{"compound": "TiSi2O6 glass", "system": "one Kr atom, guest in the most stable position of one cell, its centre 3.07 Å from the nearest atom of the empty glass, nearest guest–host pair Kr–O at 3.17 Å", "method": "r2SCAN+rVV10", "remark": "not checked against measurements; a learned potential made the glass", "solution energy (from the free gas, negative if bound) [eV]": -0.28, "zero-point correction to the solution energy [eV]": 0.01}
{"compound": "InAlP2 (P-4m2) with Si on 3.12% of the P sites (6.8×10²⁰ cm⁻³)", "system": "ordered alloy, periodic array of neutral dopants, at the undoped r2SCAN lattice, no spin-orbit coupling", "method": "r2SCAN", "remark": "not checked against measurements; its carriers are neither clearly free nor bound", "magnetic moment per dopant [μB]": 0.96, "magnetic moment on Si [μB]": 0.13, "magnetic moment on Si's neighbors [μB]": 0.10}
{"compound": "dititanium nitride (Ti2N)", "space_group": "P4_2/mnm, #136", "system": "vacancy-assisted vanadium migration, replacing titanium, with a titanium-site vacancy as its partner", "method": "RPBE on r2SCAN geometries", "remark": "not checked against measurements; activation energies built on it missed their lab check", "migration barrier (in all three dimensions) [eV]": 2.67, "top of the highest hop in which the guest moves (above the lowest guest-vacancy pair) [eV]": 2.67}
{"compound": "clean W(110) surface", "system": "one impact of a neutral 75 eV Ar atom, 0 K slab, normal-incidence trajectory whose line lies 0.87 Å from one W at the top and 0.84 Å from another W 2.1 Å under the top, taken at the projectile's force maximum", "method": "r2SCAN molecular dynamics", "remark": "one trajectory, not a mean", "force on the projectile [eV/Å]": 140.7, "distance from the projectile to the nearest W atom [Å]": 1.36, "depth of the projectile (below the host's highest atom, negative above it) [Å]": -0.84, "kinetic energy of the projectile [eV]": 29.87}
{"compound": "gaseous CFClBrI", "system": "name: bromochlorofluoroiodomethane", "method": "binary-encounter-Bethe (BEB) theory on G0W0 levels//ωB97X-D3(BJ)", "remark": "not checked against measurements", "total electron-impact ionization cross section at 12 eV [Å²]": 0.771, "total electron-impact ionization cross section at 15 eV [Å²]": 2.99, "total electron-impact ionization cross section at 20 eV [Å²]": 6.46, "total electron-impact ionization cross section at 30 eV [Å²]": 11.1, "total electron-impact ionization cross section at 50 eV [Å²]": 14.6, "total electron-impact ionization cross section at 70 eV [Å²]": 15.1}
{"compound": "a-In–Ga–Zn–O with cation ratio In:Ga:Zn = 2:1:1", "system": "Ga atom (with a share of the trapped electrons; neighbours O at 1.84, 1.87 and 1.88 Å; nearest metal In at 2.64 Å; 1.71 Å from the defect) at an O vacancy with one H 2.3 Å away (charge -1; as H on metal; the missing O was bonded to 1 In and 2 Ga; the metals nearest to the vacant site are Ga at 1.7 Å, In at 1.7 Å, Ga at 2.2 Å, Zn at 3.2 Å and In at 3.2 Å)", "method": "r2SCAN", "remark": "a learned potential made the glass; it may ionize in a larger cell; metals trap two of the electrons, and in HSE06 such forms are almost never as stable as charge +1", "gain of s electrons in the atom's sphere (relative to the same atom without the defect)": 0.06}
{"compound": "substitutional In on the S site in freestanding 1T-HfS2 monolayer", "method": "dielectric-dependent range-separated hybrid r2SCAN", "remark": "a shallow level, mostly set by the cell's size; depends on the cell's size; such values missed their lab check", "transition level above valence band (+1/0) [eV]": 2.40, "transition level below conduction band (+1/0) [eV]": 0.66, "transition level relative to the vacuum level (+1/0) [eV]": -5.10}
{"compound": "dinickel silicide (Ni2Si)", "space_group": "Pnma, #62", "system": "V_Ni–He complex, most stable Ni vacancy site, He with 5 Si and 8 Ni neighbors", "method": "r2SCAN", "remark": "not checked against measurements; includes the vacancy's move to another kind of site", "binding energy of interstitial He to the vacancy (positive if they attract, without zero-point energy) [eV]": 2.94, "binding energy of interstitial He to the vacancy (positive if they attract, with zero-point energy) [eV]": 2.96}
{"compound": "bare, unpassivated (110) RuAl", "system": "surface Ru atom (bonded to H, 6 Al and 4 Ru, and to C and Pt of the adsorbate; 0.3 Å above the adsorbate-free surface's top heavy atom) beside intact adsorbed Pt(MeCp)Me3, at a coverage of 1.00/nm²", "method": "PBEsol ΔSCF on r2SCAN+rVV10 geometries", "remark": "its lab check passed, but had no case like this; partly dissociated, with a bond stretched by over 18%; its calibration, in a metal, may not carry over; at best metastable, as a reacted form is lower", "core-level Ru 3d5/2 binding energy (from the Fermi level, calibrated to one measured line) [eV]": 279.03}
{"compound": "cleavage of NH3* into NH2* and H* on the (111) face of iridium predosed with 2.5 Me-amd per square nanometre", "system": "1.61 nm² cell, Me-amd: N,N'-dimethylacetamidinate", "method": "rev-vdW-DF2", "remark": "this method missed its lab check on clean surfaces' barriers; any barrier to entering the layer is left out", "energy of the transition state relative to the gas-phase reactant [eV]": 0.25}
{"compound": "reaction 2 Ni(PF3)4(g) + 3/2 [Al(N(CH3)2)3]2(g) → Ni2Al3(s) + 8 PF3(g) + 9 CH3NCH2(g) + 9/2 H2(g)", "method": "rev-vdW-DF2", "remark": "this method missed its lab check, putting depositions too far uphill", "electronic reaction energy [eV]": 16.58, "reaction free energy with each gas at 1 bar (200 °C) [eV]": 0.84, "reaction free energy with each gas at 1 bar (300 °C) [eV]": -1.97, "reaction free energy with each gas at 1 bar (400 °C) [eV]": -4.78}
{"compound": "2H-WSe2", "space_group": "P63/mmc", "system": "Re on W's site, net spin 0 μB at charge +1 and 1 μB at charge 0", "method": "DD-r2SCAN", "remark": "such barriers missed their lab check, and real ones can be far lower", "classical capture barrier from the configuration-coordinate curves (hole capture at charge 0) [eV]": 0.86}
{"compound": "initially bare tetragonal SrTiO3(001), SrO-ended, after replacing 14.9 O per nm² by S", "system": "reaction O(surface) + 1/2 S2(g) → S(surface) + 1/2 O2(g), surface unit cell of 1.21 nm²", "method": "rev-vdW-DF2//r2SCAN+rVV10", "remark": "not checked against measurements; a rebuilt layer, which a real surface needn't reach; the slab may be too thin", "mean reaction energy (from zero up to this coverage) [eV]": 2.00}
{"compound": "HfZrO4", "space_group": "Pc", "system": "Ga on Hf's site next to N on O's site, polar orthorhombic phase, Hf and Zr in alternate (001) planes, charge +1, spin 1/2, on the O site with 2 Hf and 1 Zr at a mean 2.11 Å, about C1 symmetry, nucleus: Zr with 7 O at 2.04 to 2.31 Å, 3.08 Å from the atom with the most spin", "method": "PBEsol on HSE06 geometries", "remark": "the isotropic part is numerically unsure by about 3 MHz; the isotropic part lacks core polarization", "isotropic ⁹¹Zr hyperfine coupling a [MHz]": -21.5}
{"compound": "gas-phase ligand-exchange intermediate (reactants InF3 + SnCl4, products InClF2 + SnCl3F)", "system": "singlet, with both the reactant and the product bonds", "method": "PW6B95-D3(BJ)//ωB97X-D3(BJ)", "remark": "not checked against measurements", "enthalpy at 298 K relative to the separated reactants [kJ/mol]": -88.1}
{"compound": "elemental silicon-I", "system": "complex of a substitutional aluminum impurity and a substitutional sulfur impurity, total magnetization (μB): 0 for q = +1, 1 for q = 0", "method": "r2SCAN + one-dimensional multiphonon theory with HSE06 coupling", "remark": "such values missed their lab check badly, and real capture can be far faster", "direct multiphonon capture cross-section at 300 K (hole capture at charge 0) [cm²]": 3.2e-19}